{"compound": "Rh", "space_group": "Fm-3m", "system": "step along [011] on the (100) surface, unreconstructed, one layer high, from the vicinal (7 -1 1) surface with terraces 9.3 Å wide", "method": "LDA on rescaled PBEsol geometries", "remark": "the same calculation in r2SCAN+rVV10 missed its lab check", "step formation energy per period [meV]": 239, "step formation energy per length [meV/Å]": 90.0}
{"compound": "MoSi2", "system": "[001]-oriented step edge on the (110) face, C11b structure, unreconstructed, one layer high, from the vicinal (530) surface with terraces 9.0 Å wide", "method": "r2SCAN+rVV10 on rescaled PBEsol geometries", "remark": "this method missed its lab check", "step formation energy per period [meV]": 1274, "step formation energy per length [meV/Å]": 163.0}
{"compound": "NiSi2", "system": "open step edge parallel to [11-2] between (111) terraces, fluorite structure, unreconstructed, terrace ending in a whole Si-Ni-Si layer, one layer high, from the vicinal (021) surface with terraces 3.8 Å wide, third lowest-energy edge termination in PBEsol at midway chemical potentials, whose least coordinated atom is Si with 4 neighbours, stoichiometric", "method": "r2SCAN+rVV10 on rescaled PBEsol geometries", "remark": "this method missed its lab check", "step formation energy per period [meV]": 1571, "step formation energy per length [meV/Å]": 238.6}
{"compound": "Ir", "space_group": "#225", "system": "[011]-oriented step edge on the (100) face, obtained from the unreconstructed stepped (7 -1 1) surface with single-layer steps and 9.5 Å terraces", "method": "LDA on rescaled PBEsol geometries", "remark": "the same calculation in r2SCAN+rVV10 missed its lab check", "step formation energy per period [meV]": 218, "step formation energy per length [meV/Å]": 80.6}
{"compound": "Si2W", "system": "[1-10]-oriented step edge on the (110) face, C11b structure, unreconstructed, one layer high, from the vicinal (1 1 -1) surface with terraces 7.8 Å wide, lowest-energy edge termination in PBEsol at midway chemical potentials, whose least coordinated atom is Si with 5 neighbours, with 1 more Si atom per period than the crystal and its terraces would have", "method": "LDA on rescaled PBEsol geometries", "remark": "the same calculation in r2SCAN+rVV10 missed its lab check; not converged with the slab's thickness or the k-mesh; the unreconstructed terrace may be unstable against steps", "step formation energy per period (chemical potentials midway between the pure elements' limits) [meV]": -120, "step formation energy per length (chemical potentials midway between the pure elements' limits) [meV/Å]": -26.6, "step formation energy per period (W-rich, at pure W's chemical potential) [meV]": 204, "step formation energy per period (Si-rich, at pure Si's chemical potential) [meV]": -444}
{"compound": "NTi", "space_group": "#225", "system": "[010]-oriented step edge on the (100) face, obtained from the unreconstructed stepped (301) surface with single-layer steps and 6.3 Å terraces", "method": "RPBE on rescaled PBEsol geometries", "remark": "the same calculation in r2SCAN+rVV10 missed its lab check", "step formation energy per period [meV]": 871, "step formation energy per length [meV/Å]": 203.5}
{"compound": "RuAl", "space_group": "Pm-3m", "system": "step along [1-10] on the (110) surface, unreconstructed, one layer high, from the vicinal (4 4 -1) surface with terraces 11.9 Å wide, second lowest-energy edge termination in PBEsol at midway chemical potentials, whose least coordinated atom is Ru with 7 neighbours, with 0.5 fewer Al atoms per period than the crystal and its terraces would have", "method": "r2SCAN+rVV10 on rescaled PBEsol geometries", "remark": "this method missed its lab check; run without spin, though a magnetic state lies lower", "step formation energy per period (chemical potentials midway between the pure elements' limits) [meV]": 1659, "step formation energy per length (chemical potentials midway between the pure elements' limits) [meV/Å]": 393.7, "step formation energy per period (Ru-rich, at pure Ru's chemical potential) [meV]": 1309, "step formation energy per period (Al-rich, at pure Al's chemical potential) [meV]": 2010}
{"compound": "Mo", "space_group": "#229", "system": "[1-10]-oriented step edge on the (110) face, obtained from the unreconstructed stepped (3 3 -2) surface with single-layer steps and 4.7 Å terraces", "method": "DFT (PBEsol)", "remark": "the same calculation in r2SCAN+rVV10 missed its lab check", "step formation energy per period [meV]": 768, "step formation energy per length [meV/Å]": 173.7}